strontium calcium cadmium oxide (Sr4Ca11CdO16) (space group I4/mmm)
functional: r2SCAN0
cell volume per atom: 14.5 Å³/atom

LiMg3VO5 (space group Cm)
functional: r2SCAN+U+rVV10
largest site-resolved magnetic moment: 1.52 μB
magnetization: 0.00 T
energy gain of the FM state over the most stable alternative spin configuration: -24 meV per magnetic atom

intermetallic La3Pd6Ga2 (space group Im-3m)
functional: r²SCAN
remark: the magnetic order is undecided
magnetization M: 0.00 μB per atom

CaIrGe2 (space group Immm), (105) surface
functional: r²SCAN
E_surf: 1.03 J m⁻²

strontium gallium sulfide (Sr8Ga16S31) (space group P1)
functional: r2SCAN+U ΔSCF, scaled to measurement
est. first 4f-to-5d transition energy of Ce(III) in absorption: 2.76 eV

manganese titanium selenide (Mn2TiSe4) (space group Cm)
functional: r²SCAN
incompressibility: 52 GPa

calcium gold arsenide (Ca2Au3As) (space group Cmce)
functional: r²SCAN
magnetization M: 0.00 μB per atom

Ca4MgO5 (space group I4), gap: HSE06, wavelength: 589, thickness: 500
functional: r2SCAN with independent particles and HSE06's gap, where absorption reaches 1 per μm
remark: by direct transitions alone, 0.31 eV above the indirect gap
photon energy at α = 1 × 10⁴ cm⁻¹: 6.03 eV